polar o-phase (Pca21) Hf$_{0.5}$Zr$_{0.5}$O$_2$ (001) film with 6 layers of metal ions and vacuum on both sides, polar axis c, Hf and Zr in alternate planes, 1×2 cell, with 2 × (OH⁻ added on the positive face and H⁺ added on the negative face), doped with 1 La for Hf and 1 interstitial H per 53 Å² cell, dopants in the outermost cation layer at the polarization's negative face; r2SCAN+rVV10 (remark: not checked against measurements); average effective coordination number of La: 5.0; mean distance from La to its bonded neighbours: 2.379 Å; average q$_{Bader}$(La): 2.19 e; shortest La–H distance: 3.39 Å; mean change of the bond vectors well away from the dopants: 0.01 Å
free-standing HfO$_2$ slab (parent phase: monoclinic P21/c, orientation: (001), cation layers: 6), 2×1 cell, bare, doped with 2 La for Hf and 1 O vacancy per 53 Å² cell, dopants in the second cation layer; r2SCAN+rVV10 (remark: not checked against measurements); average effective coordination number of La: 6.15; mean distance from La to its bonded neighbours: 2.428 Å; average q$_{Bader}$(La): 2.12 e; d$_{min}$(La–La): 3.60 Å; distance from the O vacancy to the nearest La atom: 1.67 Å; mean change of the bond vectors well away from the dopants: 0.03 Å
isolated slab with 6 metal-atom layers built from bulk P42/nmc ZrO$_2$ in the (101) orientation, indexed on a 3.6 × 3.6 × 5.2 Å cell, bare, doped with 1 La for Zr and 1 interstitial H per 45 Å² cell, dopants in the middle layers; r2SCAN+rVV10 (remark: not checked against measurements); average effective coordination number of La: 7.9; mean distance from La to its bonded neighbours: 2.444 Å; average q$_{Bader}$(La): 2.15 e; shortest La–H distance: 2.99 Å; mean change of the bond vectors well away from the dopants: 0.13 Å